DFT results

WC predicts that the Ga5NPAs3 (010) surface (Cm, #8) (5.7 Å film) (remark: doubtful: it includes the strain energy of another functional's geometry) has a surface energy of 0.75 J/m².
PET-OMat-S (machine-learned potential) gives In_Sc (site 2 of 2) in Sc4GaN5 (I4/mmm, #139) (1 in 20) a ΔE_sub of 4.72 eV.
HISS gives a 2D slab of Ta2CSb2 (R-3m, #166) (3 layers) (remark: doubtful) an electron work function of 4.52 eV.
r²SCAN+D3(BJ) predicts that a sheet of PdCo2Ta4Se12 (C2/m) (1 layer) has a mean NN distance of 2.448 Å, a thickness between the outermost atoms of 5.297 Å, a lattice parameter along the a axis of 3.404 Å and a b of 36.21 Å.
HSE06 hybrid DFT predicts that Sc3InGa2Al4N10 (C2) has an energy relative to the composition-weighted average of In2GaAl2N5 and Sc2GaAl2N5 in their I-4m2 forms of -4.834 meV per atom.
r2SCAN meta-GGA gives the (001) surface of YWN2 (Pnma) (15.6 Å film) (remark: doubtful) an electron work function of 4.29 eV.
r2SCAN meta-GGA predicts that the LaZrPd2 (110) surface (P4/mmm, #123) (7.1 Å film) has a surface energy of 1.04 J/m².
r²SCAN+SOC gives the (10-10) surface of La3CSb (P63/mmc) (18.1 Å film) a density of states within about 0.2 eV of the Fermi energy of 1.017 states/eV per atom.